## layered hexagonal (held flat) GaN with In on 16.7% of the cation sites, clamped to the wurtzite phase's (0001) plane at 0% biaxial strain, one quasi-random Ga40In8N48 cell
r2SCAN+rVV10 results
remark: not checked against measurements
a: 3.236 Å
lattice constant c: 5.177 Å

## MoSi2 (space group I4/mmm), cleavage through a sheet of Ni on Mo sites in the (001) plane, C11b structure, 2.44 Ni per nm² or 1 per 4 primitive cells of the plane, neutral cell, cut between atomic planes 1.33 Å apart, with Si outermost on both sides, with Ni on the relaxed surface after cleaving
DFT (r2SCAN) results
work function (of the face with Ni): 4.8 eV

## otherwise H-saturated Si(110) surface, band of the Si-Cl stretch of Cl bonded to Si (one mode per cell) at the reacting site before the step Cl* + H* → HCl(g) (at two bonded surface atoms (Si-Cl and Ge-H)), computational cell 1.3 nm² in area
rev-vdW-DF2 results
mean bond distance of the stretching bonds: 2.107 Å

## ordered Hf₀.₅Zr₀.₅O₂ (space group Pc), substitutional N on the O site, O site, 1 Hf + 2 Zr neighbours at a mean 2.11 Å, net moment 0 μB at charge +3 and 1 μB at charge +2, metastable form at charge +2
HISS results
remark: it has rearranged away from the named sites
mass-weighted structural difference ΔQ = (Σ mi ΔR_i²)^½ between charge states +3 and +2: 5.28 amu^½ Å
largest shift in atomic position between the relaxed +3 and +2 charge states: 0.65 Å

## AuAl2 (space group Fm-3m), free-standing 0.35 nm thick (111) film, 3 atomic layers, both faces Al-terminated and cut 0.87 Å above the next Au layer
DFT (r2SCAN) results
remark: this method missed its lab check on elements' work functions
work function Φ: 4.20 eV

## V_Si near the Si₂N₂O/Si(001) interface, 2.1 Å deep on the Si side of interface 2, 4 Si bonds at the site
hybrid DFT (HSE06) results
remark: one site in one model
total spin magnetisation in charge state +1: 1 μB
d_min(Si–Si) across the vacancy, q = +1: 2.55 Å
largest atomic Hirshfeld spin population, on Si, charge state +1: 0.48 μB

## trimethylsilyl-passivated SiO₂ (101) surface (α-cristobalite model) with 2.4 ≡Si-O-SiMe3 and 2.4 OH per nm², etch step (*O)Si(CH3)3 + HF(g) + H2O(g) → (*O)SiF(CH3)2 + CH4(g) + H2O(g) (HF replacing CH3, with H2O as the proton's relay), periodic surface cell, 1.63 nm² in area
r2SCAN+rVV10 results
remark: this method missed its lab check on barriers; a higher saddle may lie on the way
intrinsic barrier from the adsorbed state: 2.42 eV
transition-state energy vs. reactants at infinite separation: 0.93 eV
reverse barrier height referenced to the adsorbed products: 3.37 eV

## a layer of atomic N on the Al/Ni-terminated NiAl(110) surface, 5.7 N atoms/nm²
r2SCAN+rVV10 on rescaled rev-vdW-DF2 geometries results
remark: the same calculation in rev-vdW-DF2 missed its lab check on pure metals
mean adsorption energy per N atom, N taken from gaseous NH₃ minus 3/2 H₂, negative if exothermic: 0.78 eV

## amorphous In-Ga oxide (In:Ga = 3:1), O atom (bonded to 1 In and 2 Ga; 2.69 Å from the defect) at an O vacancy (charge 0; the missing O was bonded to 3 In and 1 Ga; nearest metals In at 1.8 Å, In at 2.0 Å, Ga at 2.1 Å, In at 2.7 Å and Ga at 3.7 Å)
DFT (r2SCAN) results
remark: such values missed their lab check; a learned potential made the glass; it may ionize in a larger cell
C_Q(¹⁷O): 5.32 MHz
asymmetry ηQ of the quadrupole coupling tensor: 0.60

## zinc-blende boron arsenide, substitutional Cu on the B site, spin-polarized, total moment 1 μB at charge state -1 and 0 μB at charge state -2
DFT (r2SCAN) results
remark: this method missed its lab check
(1-/2-) level relative to the valence band maximum: 0.81 eV
(1-/2-) level's depth below the conduction band minimum: 0.57 eV

## the product complex of the gas-phase protolysis Ir(NH2)F5 + NH3 → Ir(NH2)2F4 + HF, quartet
PW6B95-D3(BJ)//ωB97X-D3(BJ) results
remark: not checked against measurements; strong spin-orbit coupling is left out
enthalpy relative to the separated reactants at 298 K: -114.0 kJ/mol

## SiO₂/Si₀.₇₅Ge₀.₂₅(110) strained to Si, Si dangling bond (backed by three Si, a centre of the Pb family) near the interface, 0.7 Å into the Si0.75Ge0.25 from interface 2, total charge 0, reaction: Si• + H2O → Si-OH + H
DFT (r2SCAN) results
remark: one path at one site in one model; the bonds that change differ from those named; the released atom ends up bonded, not free; the products have a lower arrangement; not checked against measurements
ETS − EFS: 0.63 eV

## tetragonal (P42/nmc) Hf0.75Zr0.25O2 with Al on 6.25% of the cation sites and compensating vacancies on 1.56% of the O sites, stress-free, one quasi-random Hf23Zr7Al2O63 cell
DFT (r2SCAN) results
remark: not checked against measurements; the tetragonal cell is distorted, and is tetragonal only on average
short lattice constant of the pseudocubic cell: 5.062 Å
intermediate pseudocubic lattice parameter: 5.066 Å
longest pseudocubic lattice constant: 5.193 Å

## antimonselite (antimony selenide), interstitial H atom
hybrid DFT (HSE06) results
remark: a lower state may be missing
(1+/1-) level relative to the valence band maximum: 1.03 eV
(1+/1-) level's depth below the conduction band minimum: 0.41 eV

## 2H-MoS2 (P63/mmc) with Ti on 2% of the Mo sites (3.7×10²⁰ cm⁻³), bulk layered crystal, periodic array of neutral dopants, at the undoped r2SCAN+rVV10 lattice, no spin-orbit coupling
TASK on r2SCAN+rVV10 geometries results
remark: not checked against measurements; its carriers just fill a band of the ordered array, and might be free in a random alloy
shift of the lowest split CBM level upon doping: 0.022 eV
spectral weight of the lowest level formed by splitting of the conduction band edge Ec: 89 %
E(2nd-lowest split CBM level, doped) − E_CBM(undoped): 0.066 eV
spectral weight of the second-lowest level of the split conduction band edge: 7 %

## IrAl intermetallic (space group Pm3̄m), Li diffusion via vacancies, on the Al sublattice, in a pair with one Al vacancy
DFT (r2SCAN) results
remark: not checked against measurements; the ideal crystal is unstable in this method; an upper bound; activation energies built on it missed their lab check
Em (3D): 2.62 eV
highest saddle-point energy for solute jumps, relative to the most stable solute–vacancy pair: 2.17 eV